Simulation summary

| compound | case | theory | remark | result |
|---|---|---|---|---|
| F-covered α-cristobalite SiO2(101) (F coverage = 4.9 nm⁻²) | C atom (in C6H18N3Zr; bonded to 3 H and N; one of 6 alike) of reacted Zr(NMe2)4 (split into C6H18FN3Zr (with F from the slab, on O and Si) and C2H6N (on Si)), coverage 0.61 × 10¹⁴ cm⁻² | r2SCAN on r2SCAN+rVV10 geometries | other products may be lower | initial-state Bader charge of C (no core hole) 0.30 e; Bader charge on C in the core-hole state, including the charge of the hole -0.77 e; number of electrons gained by the adsorbate on core-hole formation from Bader analysis, which overestimates the charge transfer 0.12; initial-state ΔBE(C 1s) range across like atoms (max − min) 0.66 eV |
| 4H-carborundum | defect pair of a substitutional nitrogen impurity at the carbon site and a substitutional scandium impurity at the silicon site, 4H polytype, charge 0, on the C site with 4 Si at 1.88 to 1.90 Å and the Si site with 4 C at 1.88 to 1.89 Å, atom: C with 3 Si at 1.83 Å and 1 Sc at 2.10 Å, 2.1 Å from the defect | DFT-r2SCAN | - | ground-state partial charge on carbon from Bader analysis -2.63 e; defect-induced change in the Bader charge on carbon 0.10 e |